Simulation summary

Compound & Symmetry & Case & Theory & Result \\
\hline
Gd2BiO2 & I4/mmm & +2% biaxial strain in the (001) plane, other dimensions held & SCAN+rVV10 & DOS near EF (about ±0.2 eV) 0.126 states/eV per atom; spin polarisation of the electronic states near the Fermi level -2.46 %; maximum site-projected spin moment 6.841 Bohr magnetons \\
RuCu3Al4 & Cmmm & - & vdW-DF3-opt1 & DOS near EF (about ±0.2 eV) 0.332 states/eV per atom \\
CaAg3Ga2 & Cmmm & -2% biaxial strain in the (001) plane & optB88-vdW & DOS near EF (about ±0.2 eV) 0.334 states/eV per atom \\
tetragonal Zr2Nb2CN3 & P4mm, tetragonal & - & HSE06 & DOS near EF (about ±0.2 eV) 0.283 states/eV per atom \\
In3Ga2N4As & R3m & - & SOGGA11 & DOS near EF (about ±0.2 eV) 0.034 states/eV per atom \\
FeCo2Ga & Fm-3m & +2.4% biaxial strain in the (001) plane & PBEsol & DOS near EF (about ±0.2 eV) 0.306 states/eV per atom; Fermi velocity averaged over the Fermi surface 5.514 10⁵ m/s; spin polarisation of the electronic states near the Fermi level 44.77 %; maximum site-projected spin moment 2.779 Bohr magnetons; strain energy 9.523 meV atom⁻¹; mean in-plane normal stress in the tension-positive convention 5.578 GPa \\
orthorhombic MgZr3Pt2AgAl2 & Amm2, orthorhombic & - & HSEsol & DOS near EF (about ±0.2 eV) 0.255 states/eV per atom \\
orthorhombic WNbSi & Pmmn, orthorhombic & - & WC & DOS near EF (about ±0.2 eV) 0.532 states/eV per atom \\
hexagonal Ni3In2Ge & P6/mmm, hexagonal & -2.4% biaxial strain in the (11-20) plane & PBEsol & DOS near EF (about ±0.2 eV) 0.548 states/eV per atom; strain energy 11.67 meV atom⁻¹; mean in-plane normal stress in the tension-positive convention -4.755 GPa \\
orthorhombic V5Zn & Cmmm, orthorhombic & - & SOGGA11 & DOS near EF (about ±0.2 eV) 1.311 states/eV per atom \\
rhombohedral Bi4Se2S & R-3m, rhombohedral & - & optB86b-vdW & DOS near EF (about ±0.2 eV) 0.123 states/eV per atom \\
hexagonal Ti4O2PSe & P-6m2, hexagonal & on the lattice of Ti4C2PSe & LDA & DOS near EF (about ±0.2 eV) 0.721 states/eV per atom \\